First-principles data

## monoclinic Ir2CoNi [C2/m, no. 12]
LDA (VWN) results
net moment: 0.55 μB/atom

## MgAl2TiO6 [R-3]
PBEsol results
elastic constant C33: 182.9 GPa
elastic constant C44: 45.85 GPa
Poisson's ratio (Hill average): 0.253
longitudinal speed of sound in a polycrystal: 8.378 km/s
transverse speed of sound in a polycrystal: 4.821 km/s
elastic Debye temperature: 733.0 K

## NiGe [P213]
LDA (VWN) results
calculated band gap: 0.00 eV

## orthorhombic Ru3Al5 [Pmm2, no. 25]
HSE06 results
density of states within about 0.2 eV of the Fermi level: 0.487 states/eV per atom